hexagonal Hf₂Sn [P6₃/mmc]; LDA+SOC (remark: doubtful); electronic DOS in a window of about ±0.2 eV centered on the Fermi energy: 0.468 states/eV per atom
monoclinic La₃Tl₃Se₂STe₃ [Cm]; PBEsol+SOC; calculated E_gap: 1.14 eV
monoclinic SnSi₃ [Cm], under biaxial strain of +1.5% in the (001) plane; GFN1-xTB (tight binding); frequency of the lowest Γ-point optical mode (negative values denote imaginary frequencies): 41.95 cm-1
LiRh2Ga [Fm-3m]; GAM; mean atomic volume: 13.4 A^3/atom
tetragonal YZrBi [I4/mmm]; PET-OMAD-S (machine-learned potential); frequency of the lowest Γ-point optical mode (negative values denote imaginary frequencies): 65.72 cm-1
monoclinic Pb₄Se₃S [Cm]; PET-OMat-S (machine-learned potential); mean atomic volume: 40.4 A^3/atom
Nb2FePtSn2 [I-42d], -3% biaxial strain in the (100) plane; DFT (PBEsol); elastic strain energy: 31.11 meV per atom; average of the two in-plane principal stresses (tension taken as positive): -9.143 GPa
cubic InZn [Fd3̄m]; TPSS; formation energy per atom: 0.18 eV per atom
NaSrInF6 [P312], at 10 GPa; DFT (r2SCAN); volume change: -13.96 %
orthorhombic VNbP₂ [Pmc2₁]; hybrid DFT (HSE06); mean atomic volume: 14.5 A^3/atom
cubic RuPtGa₂ [Fm3̄m]; TM (remark: doubtful); average electron speed at the Fermi level: 4.483 10⁵ m/s
hexagonal MoRu₅ [P6̄2m]; DFT (PBEsol); bulk resistivity at room temperature: 14.3 μΩ-cm